Calculations on a freestanding (011)-oriented nonpolar Pbcn ZrO<sub>2</sub> thin film with a thickness of 12 cation layers (pristine surface, indexed using lattice parameters 5.0, 5.6 and 5.2 Å) with one-shot HSE06 on r²SCAN+rVV10 orbitals and geometries (remark: not checked against measurements) yield an E<sub>rel</sub> of the parent crystal (reference: bulk monoclinic P21/c) of 108.6 meV per cation. Calculations on an unsupported (001) nanosheet comprising 2 cationic layers of t-HfO<sub>2</sub> (P42/nmc) (Miller indices referred to a 3.6 × 3.6 × 5.2 Å cell, clean surface, symmetry-constrained) with r²SCAN+rVV10 (remark: not checked against measurements) yield an E<sub>rel</sub> of the parent crystal (reference: bulk monoclinic P21/c) of 127.8 meV per cation. With LDA on r²SCAN+rVV10 geometries, we obtain for a polar o-phase (Pca21) Hf<sub>0.5</sub>Zr<sub>0.5</sub>O<sub>2</sub> (010) film with 4 layers of metal ions and vacuum on both sides (polarization along c, alternating Hf and Zr planes, 2 O per 27 Å² cell on each surface replaced by 2 F each) (remark: not checked against measurements) an E<sub>rel</sub> of the parent crystal (reference: bulk monoclinic P21/c) of 43.3 meV per cation.